Computed values

With B2GP-PLYP-D3(BJ)//ωB97X-D3(BJ), we obtain for the gas-phase dissociative ionization e⁻ + Si(OH)3(OMe) → Si(OH)2(OMe) + OH⁺ + 2 e⁻ (remark: not checked against measurements) a thermochemical onset at 0 K of 18.75 eV.
With B2GP-PLYP-D3(BJ)//ωB97X-D3(BJ), we obtain for the gas-phase dissociative electron attachment e⁻ + InF2Cl → InFCl + F⁻ (remark: not checked against measurements) a thermochemical onset at 0 K of 1.01 eV.
With CCSD(T)//ωB97X-D3(BJ), we obtain for the HfClBr + Br⁻ channel of DEA to gaseous HfClBr2 (remark: not checked against measurements) a thermochemical onset at 0 K of 1.15 eV.
With ωB97M-V//ωB97X-D3(BJ), we obtain for the gas-phase electron-impact dissociative ionization e + PtS2 → PtS⁺ + S + 2e (remark: not checked against measurements; unsure, as CCSD(T) disagrees; spin-contaminated) a thermochemical onset at 0 K of 12.28 eV.
With B2GP-PLYP-D3(BJ)//ωB97X-D3(BJ), we obtain for the gas-phase dissociative ionization e⁻ + SnHEt3 → SnHEt2⁺ + C2H5 + 2 e⁻ (remark: not checked against measurements) a thermochemical onset at 0 K of 9.19 eV.
With r2SCAN-D4//ωB97X-D3(BJ), we obtain for the gas-phase dissociative electron attachment e⁻ + InMe2(SiH3) → InMe(SiH3) + CH3⁻ (remark: not checked against measurements) a thermochemical onset at 0 K of 2.52 eV.
With ωB97M-V//ωB97X-D3(BJ), we obtain for the gas-phase dissociative ionization e⁻ + SiMe(OSiH3) → Si(OSiH3) + CH3⁺ + 2 e⁻ (remark: not checked against measurements) a thermochemical onset at 0 K of 12.97 eV.
With B2GP-PLYP-D3(BJ)//ωB97X-D3(BJ), we obtain for the reaction GeBrI3(g) + e⁻ → GeI3⁺(g) + Br⁻(g) + e⁻ (remark: not checked against measurements) a thermochemical onset at 0 K of 7.22 eV.
Calculations on the gas-phase dissociative electron attachment e⁻ + SiF(NMe2)3 → SiF(NMe2)2 + NMe2⁻ with r2SCAN-D4//ωB97X-D3(BJ) (remark: not checked against measurements) yield a thermochemical onset at 0 K of 3.56 eV.
With r2SCAN-D4//ωB97X-D3(BJ), we obtain for the gas-phase dissociative ionization e⁻ + ScCl3(NCMe) → ScCl3 + MeCN⁺ + 2 e⁻ (NCMe: acetonitrile) (remark: not checked against measurements) a thermochemical onset at 0 K of 13.06 eV.
Calculations on the WH2 + F⁻ channel of DEA to gaseous WH2F with r2SCAN-D4//ωB97X-D3(BJ) (remark: not checked against measurements) yield a thermochemical onset at 0 K of 2.57 eV.
With ωB97M-V//ωB97X-D3(BJ), we obtain for the gas-phase dissociative ionization e⁻ + PCl2(NHMe) → PCl(NHMe) + Cl⁺ + 2 e⁻ (remark: not checked against measurements) a thermochemical onset at 0 K of 16.56 eV.